DFT results

With r2SCAN meta-GGA, we obtain for La5Rh15B4 (space group P4/mmm) (remark: the magnetic order is undecided) a maximum on-site magnetic moment of 0.16 μB, a magnetization of 0.03 T, a magnitude of the spin polarization at the Fermi level of 10 % and an energetic preference for ferromagnetism over the lowest-lying alternative ordering of 0.0 meV per magnetic atom.